First-principles data

Formula	Method	Remark	Result
LaRh/ZrO₂ interface	r²SCAN with HSE06 band edges	a learned potential made the glass; doubtful	hole Schottky barrier 4.322 eV
crystalline Pt₃Ti/HfSiO₄ interface, with 7 O/nm² at the interface	r²SCAN	a learned potential made the glass; this method failed its lab check	effective workfunction Φ_eff 6.202 eV
interface of CoSi2(111) on Si(111), type A	r²SCAN	an idealized interface; this method failed its lab check	electron injection barrier at the contact 0.26 eV; p-type SBH 0.51 eV
crystalline W/Al₂O₃ interface, with 7 O/nm² at the interface	r²SCAN with HSE06 band edges	a learned potential made the glass; doubtful	hole Schottky barrier 3.128 eV
amorphous SiO₂/largely crystalline HfO₂ with an oxide layer of 3.6×10¹⁴ cations/cm², of which 50% are Be and 50% are P	r²SCAN	a learned potential made the glass; this method failed its lab check	Vth change -0.170 V; thickness increment Δt 1.301 Å; energy per cation with respect to the bulk crystalline oxide -0.069 eV
Au(001) on B-ended ZrB2(0001) (aluminium diboride structure)	r²SCAN+rVV10	-	ideal work of separation 3.11 J m-2; metal–substrate work of adhesion Wa (not exceeding 2σ_metal) 2.79 J m-2; θc 0 °; film–substrate separation 2.08 Å
Fd-3m LaMg2(110) on I-43d Bi4Ge3O12(110)	r²SCAN+rVV10	this method failed a lab check: work of separation	ideal work of separation 3.83 J m-2
P42/mnm V8N(210) on P63/m Ba4Ta2O9(10-12)	r²SCAN+rVV10	-	shortest nearest-neighbor distance across the interface 1.86 Å; interfacial dipole energy 2.30 eV
P63/mmc WSe2(0001) on F-43m GaP(100)	r²SCAN+rVV10	-	ideal work of separation 0.33 J m-2; shortest nearest-neighbor distance across the interface 3.02 Å; interfacial dipole energy -0.36 eV
triclinic HfZrO₄(101) [baddeleyite (-101)]/CaMg₂N₂(101̄1) heterojunction	r²SCAN+rVV10 with HSE06 band edges	-	valence band step from CaMg₂N₂ to HfZrO₄ -2.82 eV; conduction band step from CaMg₂N₂ to HfZrO₄ -0.76 eV
Mg₃Nb₆O₁₁(011̄2)/Cu₂HgSiTe₄(001) junction	r²SCAN+rVV10	-	ideal work of separation 1.20 J m-2; shortest nearest-neighbor distance across the interface 1.98 Å; interfacial dipole energy -0.91 eV
crystalline Mo₃YN₄/ZrO₂ interface	r²SCAN with HSE06 band edges	a learned potential made the glass; doubtful	hole Schottky barrier 4.116 eV